DFT results

| Formula | Symmetry | Theory | Formation energy [eV/atom] | observed |
|---|---|---|---|---|
| Ag4Ga2In | Cmmm | r2SCAN meta-GGA | 0.03 | - |
| InSc2Si | P21/m | r2SCAN meta-GGA | -0.61 | - |
| MgO6V2 | P21 | r2SCAN meta-GGA | -2.56 | MgO6V2 (C2/m): formation enthalpy -2202 kJ/mol (298 K) |
| BaBr9Cs3Ge2 | P-3m1 | r²SCAN+rVV10 | -1.55 | - |
| Ca2P2Se6 | R-3 | r²SCAN+rVV10 | -1.02 | - |
| AgBr5GaLi | C2/c | r²SCAN+rVV10 | -0.97 | - |
| C8H12N2O3 | P-1 | r²SCAN+rVV10 | -0.31 | - |
| Y2PdCu3Al4 | P-4m2 | r2SCAN meta-GGA | -0.56 | - |
| CaO8P2Ti | P-3m1 | r2SCAN meta-GGA | -2.87 | - |
| ErSn2Zn | P4/nmm | r2SCAN meta-GGA | -0.45 | - |
| CH3Cl3Sn | Pnma | r²SCAN+rVV10 | -0.68 | - |
| Ag3InZr | Cmcm | r2SCAN meta-GGA | -0.10 | - |